Simulation summary

[HSE06] BaGa₂GeO₆ [R3̄, no. 148], R-3 order with 33% unlike pairs: crystallographic density Dx = 5.156 g/cc, mean nearest-neighbour (NN) spacing = 1.972 Å, a-axis length = 5.060 Å, unit cell dimension c = 38.82 Å